Calculated properties

Task: estimate the r2SCAN+rVV10 result for aluminum (110) surface, bare before adsorption, with 17.8 × 10¹⁴ O atoms/cm² adsorbed (lateral cell area of 0.90 nm²) (remark: a rebuilt layer, which a real surface needn't reach).
Answer: average Bader charge, before surface modification, on surface Al atoms that receive 3 added O -0.02 e, d$_{bb}$(Al–Al), mean over intact back bonds, before modification, surface Al bonded to 3 added O 2.793 Å and d$_{bb}$(Al–Al), mean over intact back bonds, after modification, surface Al bonded to 3 added O 2.948 Å

Q: What does r2SCAN+rVV10 give for a-SiO$_{2}$ with free OH groups (restructured, HF uptake of 2.8 molecules nm⁻²) (lateral cell area of 1.45 nm²) (remark: a rebuilt layer, which a real surface needn't reach; one patch of a glass that a learned potential made)?
A: The average Bader charge, before surface modification, on surface O atoms that receive 1 added H is -1.67 e, the q_O from Bader analysis, averaged over surface O with 1 bonded added H, after modification is -1.47 e, the mean d(O–Si) of intact back bonds, pre-modification, surface O receiving 1 added H is 1.629 Å and the mean O–Si back-bond length after modification, intact back bonds of surface O bonded to 1 added H is 1.606 Å.

Task: estimate the r2SCAN+rVV10 result for hydroxylated anatase TiO$_{2}$ (001) (4.7 terminal OH nm⁻²) loaded with 3.1 HCl nm⁻² (lateral cell area of 1.28 nm²).
Answer: average Bader charge, before surface modification, on surface O atoms that receive 1 added H -1.12 e, q_O from Bader analysis, averaged over surface O with 1 bonded added H, after modification -1.24 e, mean d(O–Ti) of intact back bonds, pre-modification, surface O receiving 1 added H 1.809 Å and mean O–Ti back-bond length after modification, intact back bonds of surface O bonded to 1 added H 2.043 Å

Task: estimate the r2SCAN+rVV10 result for initially bare amorphous HfO2, after adsorbing 15.1 HCl per nm² (1.20 nm² cell) (remark: a rebuilt layer, which a real surface needn't reach; one patch of a glass that a learned potential made).
Answer: average Bader charge, before surface modification, on surface O atoms that receive 1 added H -1.33 e, q_O from Bader analysis, averaged over surface O with 1 bonded added H, after modification -1.32 e, mean d(O–Hf) of intact back bonds, pre-modification, surface O receiving 1 added H 2.123 Å and mean O–Hf back-bond length after modification, intact back bonds of surface O bonded to 1 added H 2.156 Å